DFT results

[MACE-MPA-0 (machine-learned potential)] trigonal GeSiCSn in P3m1, no. 156: energy of formation = 0.4 eV/atom
[SevenNet-0 (machine-learned potential)] Al4P2AsSb in Pmm2, -1.5% uniaxial strain along [001]: volume = 23 Å³/atom